First-principles data

Within DFT-r2SCAN, Mg₂CdSn₃O₆ in Cm (shear strain of +6.75% between the [100] and [010] directions) is found to have a calculated direct band gap of 2.083 eV. Within DFT-HSE06, B2 strontium oxide is found to have a calculated direct band gap of 4.363 eV and a harmonic average of the effective mass of holes over crystal directions of 0.738 mₑ. In experiments on SrO (NaCl type, Fm-3m), the smallest direct gap is 5.79 eV (single crystal, 2 K, direct gap at X point). alpha-B in R-3m (+1.6% uniaxial strain along [11-20], other dimensions held) was studied in DFT-HSE06, where its calculated direct band gap equals 2.597 eV, its harmonic average of the effective mass of holes over crystal directions equals 0.279 mₑ, its elastic strain energy equals 2.572 meV atom⁻¹ and its σ (uniaxial, tension positive) equals 7.226 GPa. Measurements on B (amorphous) find a smallest direct gap of 2.08 eV (298 K, onset of direct absorption, tentative assignment, 0.37 um film, optical absorption). Measurements on unstrained B (β-rhombohedral, R-3m) find a hole mass of 1.8 m_e. Within DFT-HSE06, CsGeBiCl₆ in P312 is found to have a calculated direct band gap of 4.050 eV, an arithmetic mean of the Voigt and Reuss shear moduli of 2.38 GPa, a Young's modulus E in the Hill approximation of 6.71 GPa, an elastic constant C11 of 20.23 GPa, an elastic constant C12 of 17.22 GPa and an elastic constant C13 of 8.47 GPa. Within sX-LDA, KTlCa₂Br₆ in R3 (cell parameters taken from KTlPb₂Br₆) is found to have a calculated direct band gap of 4.772 eV and a 50th-percentile optical transition energy of 8.236 eV. PbB₂ZrO₆ in R-3 (at a pressure of 8 GPa) was studied in DD-r2SCANH, where its calculated direct band gap equals 6.354 eV. Within DFT-r2SCAN, Pb₄Sn₃S₇ in Imm2 (remark: doubtful: the gap is so narrow that the bands may be crossed or inverted) is found to have a calculated direct band gap of 0.046 eV. Within DFT-PBEsol, HgZn₄S₃Se₂ in I-4m2 is found to have a calculated direct band gap of 0.772 eV. Al₄NPAs₂ in P3m1 (cell parameters taken from Ga₄NPAs₂) was studied in DFT-HSE06, where its calculated direct band gap equals 0.444 eV. Ag2TiS3 in Cmc21 (on the lattice of Ag2GeS3) was studied in MS-B86bl, where its calculated direct band gap equals 0.953 eV. Within r2SCAN+D3(BJ), CdSnZn2O4 in Imm2 (on the lattice of MgSnZn2O4) is found to have a calculated direct band gap of 1.481 eV. carbon disulfide (CS₂) in Pnma (at a pressure of 1.5 GPa) was studied in HSE06+D3(BJ), where its calculated direct band gap equals 3.525 eV. Within SCAN0, SrPbGe2O6 in Fm-3m (+1.5% uniaxial strain along [111], other dimensions held) is found to have a calculated direct band gap of 2.758 eV. Within MN15-L, MgGa2HfO6 in R3 (+1.5% uniaxial strain along [0001]) is found to have a calculated direct band gap of 4.627 eV. HfMnIrSn in F-43m was studied in BLYP (remark: doubtful: the gap is so narrow that the bands may be crossed or inverted), where its calculated direct band gap equals 0.141 eV. Within DFT-r2SCAN, CsSnSbBr₆ in P312 is found to have a calculated direct band gap of 2.830 eV.